## Hf substituting for Ti in amorphous Ru50Ti50, mean over sites
DFT-r2SCAN results
remark: not checked against measurements; a learned potential made the glass; some hops don't start from their lowest state; only 1 site gave a value; sites were chosen for an easy hop of the host's atom
E_b(solute–V_Ti), neighbouring pair, positive for attraction: -0.05 eV
vacancy exchange barrier with a neighboring Ti vacancy: 0.50 eV

## Re substituting for Ti in amorphous TiB2, mean over sites
RPBE on r²SCAN geometries results
remark: not checked against measurements; a learned potential made the glass; some hops differ from the host atom's; sites were chosen for an easy hop of the host's atom
E_b(solute–V_Ti), neighbouring pair, positive for attraction: -0.03 eV
activation energy offset from titanium self-diffusion by vacancy hopping (migration energy difference minus vacancy binding energy): 0.61 eV

## V at an Ti site in a-Ti35Al15N50, mean over sites
DFT-r2SCAN results
remark: not checked against measurements; a learned potential made the glass; only 2 sites gave a value; sites were chosen for an easy hop of the host's atom
E_b(solute–V_Ti), neighbouring pair, positive for attraction: -0.10 eV
activation energy offset from titanium self-diffusion by vacancy hopping (migration energy difference minus vacancy binding energy): 0.17 eV

## Ir on Ti's site in amorphous TiSi, mean over sites
DFT-r2SCAN results
remark: not checked against measurements; a learned potential made the glass; some hops differ from the host atom's; sites were chosen for an easy hop of the host's atom
E_b(solute–V_Ti), neighbouring pair, positive for attraction: -0.42 eV
activation energy offset from titanium self-diffusion by vacancy hopping (migration energy difference minus vacancy binding energy): 0.17 eV